DFT results

Calculations on a Mo dopant on a Ti site in ScHfTi2Sb2 [I4mm] (substitution level 1/10) with GGA-PBEsol yield a ΔE_sub of 0.51 eV.
Calculations on a Pt dopant on an Ag site in AgC4N3 [Ima2] (substitution level 1/6) with OFR2 (remark: doubtful: it includes the strain energy of another functional's geometry) yield a ΔE_sub of 1.08 eV.
With GGA-PBEsol, we obtain for a Ge dopant on an In site (next to 1 As and 3 P) in In2Ga4PAs5 [P3m1] (substitution level 1/8) (remark: doubtful) a ΔE_sub of 0.81 eV.
With MACE-MPA-0 (machine-learned potential), we obtain for a Si dopant on an As site (site 2 of 4) in Al3B3As4Sb2 [P3m1] (substitution level 1/12) a ΔE_sub of 0.39 eV.
With r2SCAN meta-GGA, we obtain for a Cd dopant on an Al site (site 5 of 5) in Ag3Al5 [P4mm] (substitution level 1/20) a ΔE_sub of 0.26 eV.
With PET-OMat-S (machine-learned potential), we obtain for a Zr dopant on a Ta site in Ta2Pt9In [P4/mmm] (substitution level 1/4) a ΔE_sub of -1.61 eV.
Calculations on Sn substituting for Y in M'-YTaO4 [P2/c] (1 in 4) with PET-OMat-S (machine-learned potential) yield a ΔE_sub of 6.79 eV.
Calculations on Hf substituting for Zr in Zr2MoFe3 [R-3m] (1 in 12) with GGA-PBEsol (remark: doubtful: it relaxed to a cell whose proportions differ from the given one's by over 8%) yield a ΔE_sub of -0.11 eV.
Calculations on a Ga dopant on an Al site (site 3 of 4) in Ti3Al7 [P-1] (substitution level 1/21) with PET-OMAD-S (machine-learned potential) yield a ΔE_sub of -0.11 eV.
With vdW-DF-C09, we obtain for a S dopant on a Ge site in pyrite-type GeN2 [Pa-3] (substitution level 1/8) (remark: doubtful: it includes the strain energy of another functional's geometry) a ΔE_sub of 3.30 eV.
With AM05, we obtain for an As dopant on an Ir site in B2 IrAl (substitution level 1/16) (remark: doubtful: it includes the strain energy of another functional's geometry) a ΔE_sub of 3.34 eV.
With r2SCAN meta-GGA, we obtain for Nb substituting for Hf in ScHfZr6 [Amm2] (1 in 4) a ΔE_sub of 0.55 eV.
Calculations on Ga substituting for Cd in UCdO4 [R-3m] (1 in 4) with HSE06 hybrid DFT (remark: doubtful: it includes the strain energy of another functional's geometry) yield a ΔE_sub of -0.07 eV.
With r²SCAN+SOC, we obtain for a Se dopant on a Te site (4-fold site) in PdTe4 [Pmna] (substitution level 1/32) (remark: doubtful: it includes the strain energy of another functional's geometry) a ΔE_sub of 0.12 eV.
Calculations on a Sn dopant on an As site (site 2 of 2) in Y8GeAs4S3 [R-3m] (substitution level 1/8) with HSE06 hybrid DFT yield a ΔE_sub of 2.56 eV.
With GGA-PBEsol, we obtain for an As dopant on a S site (site 1 of 7) in Mg2Zn6S7Se [Pm] (substitution level 1/14) a ΔE_sub of 2.48 eV.
Calculations on a Mn dopant on a Fe site in V6FeIr [Pm-3] (substitution level 1/4) with GGA-PBEsol yield a ΔE_sub of 0.15 eV.
With GGA-PBEsol, we obtain for Ge substituting for Nb in NbB2 [P-3m1] (1 in 18) a ΔE_sub of 5.12 eV.
With SCAN+rVV10, we obtain for Sn substituting for Bi in AgBiF4 [I41md] (1 in 4) a ΔE_sub of 0.11 eV.
Calculations on a P dopant on a Te site (site 1 of 2) in Sn5Te6 [C2/m] (substitution level 1/18) with MACE-MPA-0 (machine-learned potential) yield a ΔE_sub of 1.02 eV.
Calculations on an Au dopant on a Mg site (site 2 of 2) in β-MgMoO4 (substitution level 1/4) with GGA-PBEsol yield a ΔE_sub of 7.55 eV.
Calculations on a Ga dopant on a Si site in Ca3Pt4Si2 [C2/m] (substitution level 1/6) with r²SCAN+rVV10 yield a ΔE_sub of 0.28 eV.
Calculations on Ru substituting for Te in α-TeO2 [P41212] (1 in 8) with GGA-PBEsol yield a ΔE_sub of 1.71 eV.
Calculations on Se substituting for P (next to 3 Al and 1 In) in InAl3PAs3 [P3m1] (1 in 6) with GGA-PBEsol yield a ΔE_sub of 0.49 eV.